Within LAK on r²SCAN geometries, an O atom (bonded to 2 In and 2 Ga; 3.22 Å from the defect) at interstitial H (charge -1; as H on metal; nearest metals Ga at 1.6 Å, In at 2.5 Å, In at 2.8 Å, In at 3.1 Å and Ga at 3.2 Å) in amorphous InGaZnO4 (remark: such values missed their lab check; a learned potential made the glass; usually not the lowest form at this charge) is found to have a ¹⁷O C_Q of 3.50 MHz.